DFT results

Cr diffusing along the (10-12)[1-210] STGB of hcp Ru
functional: GGA-PBEsol
remark: the same calculation in r2SCAN missed its lab check; may depend on the cell's width
barrier to chromium migration by an interstitial or interstitialcy mechanism along [10-1-1]: 2.86 eV